When monoclinic Pb2ZnS2Se (#8) (at the lattice parameters of Pb2SnS2Se) is calculated with GGA-PBE, the mean nearest-neighbour distance is 2.617 Å and the average distance from the Zn site to its 6 nearest neighbors is 2.943 Å.

When Ta2NbAl6 (C222) is calculated with GGA-PBE, the D(E) averaged from about 0.2 eV below to about 0.2 eV above EF is 0.721 states/eV per atom.

We ran PBE+D3(BJ) on hexagonal WMoS2Se2 (#187) (+2% [1-100] uniaxial strain, lateral dimensions fixed) and found that its mean nearest-neighbour distance is 2.469 Å, its d_min(S–first shell) is 2.423 Å and its distance from sulfur to the furthest atom in its first coordination sphere is 2.437 Å.

We ran PW91 on klockmannite CuSe (#194) and found that its D(E) averaged from about 0.4 eV below to about 0.4 eV above EF is 0.330 states/eV per atom.

When tetragonal Fe2IrPd (#123) (-0.8% isotropic strain within the (001) plane) is calculated with RPBE, the total magnetic moment per atom is 0.00 μB per atom.

When eskolaite (Cr2O3) (+2.25% [11-20] uniaxial strain, lateral dimensions fixed) is calculated with CHGNet 0.3.0 (machine-learned potential), the strain energy is 3.886 meV/atom and the applied uniaxial stress (σ > 0 for tension) is 5.176 GPa.

We ran GGA-PBEsol on hexagonal MoN (#194) and found that its length of lattice vector a is 2.829 Å, its c-axis lattice parameter is 11.29 Å, its theoretical density is 9.327 g/cc, its mean nearest-neighbour distance is 2.144 Å, its d_min(Mo–first shell) is 2.130 Å and its distance from molybdenum to the furthest atom in its first coordination sphere is 2.189 Å. Experiment gives MoN (hexagonal) a density of 9.18 g/cm³ (theoretical density).

We ran GGA-PBEsol on orthorhombic Ru2IrAg (#25) (+1% isotropic strain within the (001) plane) and found that its D(E) averaged from about 0.4 eV below to about 0.4 eV above EF is 1.148 states/eV per atom, its strain energy is 3.901 meV/atom and its average in-plane stress (σxx + σyy)/2 (tensile > 0) is 4.213 GPa.

When a two-dimensional crystal of HfPtSe4 is calculated with GGA-PBEsol, the ionization potential is 5.55 eV.

When trigonal K3TaSb2O9 (#164) is calculated with PBE0@PBE, the theoretical energy gap is 4.12 eV.

When orthorhombic Sn3Si3C2Ge4 (#25) (-1% isotropic strain within the (100) plane) is calculated with r²SCAN, the volume per atom is 19.8 Å^3/atom.

We ran r²SCAN on monoclinic WZr3Si2Ge2 (#6) and found that its D(E) averaged from about 0.2 eV below to about 0.2 eV above EF is 0.478 states/eV per atom.